r²SCAN+rVV10 predicts that a single Ir adatom on monolayer WSe2 (remark: this method missed its lab check on barriers) has a lowest hopping diffusion barrier of 1.093 eV.

r²SCAN+rVV10 predicts that the ligand transfer F* + TiCl4 → Cl* + TiFCl3, which hands Cl to a top Al atom (originally bonded to 2 O and 2 F) on fluorinated α-Al2O3(0001) with 10.2×10¹⁴ F/cm² (1.37 nm² cell) (remark: not checked against measurements; the starting site has a lower form) has a relative energy of the most stable bound configuration found, referenced to the separated reactants of -1.16 eV and a reaction energy from the most strongly bound state found to the separated products of 1.15 eV.

r²SCAN+rVV10//rev-vdW-DF2 gives the surface reaction CCF_ads → CF_ads + C_ads over Ir(100) (remark: the same calculation in rev-vdW-DF2 missed its lab check) a transition-state energy relative to the adsorbed reactant of 0.96 eV.

r²SCAN ΔSCF on r²SCAN+rVV10 geometries gives an N atom (in C8H20N2OTa; bonded to C and Ta, and to Hf of the surface) of the adsorbed product of the step O-Ta(NtBu)(NEt2)2* + H2O → O-Ta(NtBu)(NEt2)(OH)* + HNEt2 (earlier: Ta(NtBu)(NEt2)3 binds at O-H and loses NEt2 as HNEt2) on hydroxyl-covered monoclinic HfO2(-111) with OH densities of 2.3 nm⁻² (terminal) and 2.3 nm⁻² (bridging) (coverage 0.76 per nm²) (remark: not checked against measurements; the product may have lower forms) a core-level N 1s binding-energy shift (relative to N bonded to C and Ta in gaseous Ta(NtBu)(NEt2)3) of -0.07 eV, an initial-state part of the N 1s shift (relative to N bonded to C and Ta in gaseous Ta(NtBu)(NEt2)3) of 0.91 eV and a final-state (screening) part of the N 1s shift (relative to N bonded to C and Ta in gaseous Ta(NtBu)(NEt2)3) of -0.98 eV.